revTPSS predicts that Mo3W2Al (Pm) has a density of states within about 0.4 eV of the Fermi level of 0.539 states/eV per atom. LDA predicts that Hf3Ti5N4 (Amm2) has a density of states within about 0.4 eV of the Fermi level of 0.497 states/eV per atom. r²SCAN predicts that a two-dimensional (2D) nanosheet of NbS2 (niobium disulphide) (remark: doubtful) has a density of states within about 0.4 eV of the Fermi level of 0.666 states/eV per atom. PBEsol predicts that Al(Ru)× in RuAlLa (Imma) (biaxially strained by +2.25% in the (001) plane (ordered-cell indices), supercell of 24 atoms) has a density of states within about 0.4 eV of the Fermi level of 0.694 states/eV per atom. optB88-vdW predicts that As(Sn) in SnAu (Cmcm) (1-in-16 doping, with -1.5% equibiaxial strain parallel to (11-20)) has a density of states within about 0.4 eV of the Fermi level of 0.351 states/eV per atom. r²SCAN predicts that Cu2Sb (P4/nmm) has a density of states within about 0.4 eV of the Fermi level of 0.281 states/eV per atom. PBEsol gives Rh2As (Fm-3m) a density of states within about 0.4 eV of the Fermi level of 0.385 states/eV per atom. r²SCAN gives Se(i)× in Ti5Se4 (I4/m) (27-atom supercell) a density of states within about 0.4 eV of the Fermi level of 0.681 states/eV per atom.